Computed values

* Bi2NiMnO6 in R3: r2SCAN+U elastic modulus c15 5.8 GPa
* SrCuSbTe₃ in P2₁/m: r2SCAN+rVV10 elastic modulus c44 18.1 GPa, elastic modulus c55 17.3 GPa, elastic modulus c66 34.5 GPa, elastic modulus c15 -0.8 GPa, elastic modulus c25 -1.3 GPa, elastic modulus c35 0.3 GPa
* Ca₄MgAu₅ in P4/mmm: r²SCAN elastic modulus c11 83.4 GPa, elastic modulus c12 47.8 GPa, elastic modulus c13 48.0 GPa, elastic modulus c33 91.7 GPa, elastic modulus c44 22.0 GPa, elastic modulus c66 30.2 GPa
* PdRh₅Se₈ in F4̄3m: r²SCAN (remark: elastically unstable) elastic modulus c11 105 GPa, elastic modulus c12 116 GPa, elastic modulus c44 28.4 GPa